Relaxed structures from a DFT study of the reaction MoO2Br2* → MoO2Br* + Br* on Si-terminated tetragonal MoSi2(112) precovered with 6.5 Br per nm²

They can include metastable forms and reference structures, such as a clean host or a free molecule. Learned potentials proposed many of the starting structures, and made any amorphous part.

A slab (Br8Mo24Si60), relaxed in rev-vdW-DF2 with the first 48 atoms held:
92
Lattice="12.8556 0 0 -3.222 9.6417 0 0 0 25" pbc="T T F"
Si 3.178 3.18 6
Si 9.606 3.18 6
Si -0.039 6.394 6
Si 6.389 6.394 6
Si 3.172 9.608 6
Si 9.6 9.608 6
Si 5.609 2.397 6.673
Si 12.036 2.397 6.673
Si 2.392 5.611 6.673
Si 8.82 5.611 6.673
Si -0.825 8.825 6.673
Si 5.603 8.825 6.673
Mo 1.581 1.583 7.321
Mo 8.009 1.583 7.321
Mo 4.793 4.797 7.321
Mo 11.22 4.797 7.321
Mo 1.576 8.011 7.321
Mo 8.004 8.011 7.321
Si 3.982 0.769 7.968
Si 10.41 0.769 7.968
Si 0.765 3.983 7.968
Si 7.193 3.983 7.968
Si 3.977 7.197 7.968
Si 10.404 7.197 7.968
Si 3.196 3.199 8.641
Si 9.624 3.199 8.641
Si -0.02 6.413 8.641
Si 6.407 6.413 8.641
Si 3.191 9.627 8.641
Si 9.619 9.627 8.641
Mo 5.597 2.385 9.289
Mo 12.024 2.385 9.289
Mo 2.38 5.599 9.289
Mo 8.808 5.599 9.289
Mo -0.836 8.813 9.289
Mo 5.591 8.813 9.289
Si 1.57 1.571 9.937
Si 7.997 1.571 9.937
Si 4.781 4.785 9.937
Si 11.209 4.785 9.937
Si 1.564 7.999 9.937
Si 7.992 7.999 9.937
Si 4 0.787 10.609
Si 10.428 0.787 10.609
Si 0.784 4.001 10.609
Si 7.212 4.001 10.609
Si 3.995 7.215 10.609
Si 10.423 7.215 10.609
Mo 3.175 9.628 11.243
Mo 9.629 9.624 11.243
Mo 3.197 3.179 11.276
Mo 9.608 3.192 11.259
Mo -0.008 6.418 11.256
Mo 6.406 6.394 11.259
Si -0.796 2.393 11.851
Si 5.542 2.446 11.88
Si 2.414 5.619 11.877
Si 8.812 5.605 11.863
Si -0.823 8.827 11.869
Si 5.572 8.829 11.893
Si 8.165 1.528 12.588
Si 1.606 8.05 12.604
Si 1.581 1.562 12.72
Si 8.02 7.998 12.735
Si 4.809 4.804 12.782
Si 11.223 4.786 12.755
Mo 10.49 0.787 13.126
Mo 0.77 4.008 13.1
Mo 10.433 7.204 13.103
Mo 7.263 4.042 13.223
Mo 4.003 7.231 13.174
Mo 4.006 0.722 13.26
Si 9.682 3.128 13.843
Si 3.059 3.403 13.838
Si -0.016 6.365 13.826
Si 6.432 6.363 13.821
Si 9.636 9.572 13.829
Si 6.319 1.67 13.995
Si -0.676 2.377 14.46
Si 9.119 5.535 14.458
Si 2.35 5.724 14.522
Si -0.793 8.671 14.482
Si 5.975 8.661 14.484
Si 2.867 9.043 14.531
Br 3.452 1.973 15.633
Br 6.688 3.223 15.767
Br -0.663 2.394 16.721
Br 9.12 5.582 16.719
Br -1.084 8.578 16.73
Br 6.217 8.671 16.729
Br 2.384 5.403 16.767
Br 2.561 9.056 16.773
